First-principles data

Crystal & Symmetry & System & Theory & Mean atomic volume [Å³ per atom] \\
\hline
Cu5Ni5Ti2 & Pmma & superlattice, 2/2 stacking & PBEsol & 12 \\
Mo6Nb4TaTi & Cmmm & superlattice, 2/2 stacking & r2SCAN & 17 \\
Ba2MgCu3P4 & P-4m2 & - & r2SCAN & 19 \\
AlGaPd2 & P4/mmm & superlattice, 3/3 stacking & LDA & 14 \\
CoPt2 & I4/mmm & - & r2SCAN & 14 \\
Y4AlGaSn4 & Pmmn & 2 + 2 superlattice & PET-OMat-S (machine-learned potential) & 26 \\
Al3CuPtRu & Cmmm & superlattice, 2/2 stacking & r2SCAN & 14 \\
BiSbNb2O8 & Cm & 1 + 1 superlattice & r2SCAN & 14 \\